First-principles data

phosphosilicate glass with one P to eight Si (modelled as Si32P4O74), reaction P-O + HCl → P-Cl + H-O of one molecule with one P-O bond, at one 1.6 Å bond picked for a low transition state, with the attacked P bonded to 4 O, and the leaving O to 2 P at an angle of 133° to the bond / PBE0-D3(BJ) on r²SCAN+rVV10 geometries (remark: the glass is a bond-switching model; the highest of 2 saddles; a higher saddle may lie on the way) / computed E_g (Γ point, TS) 7.00 eV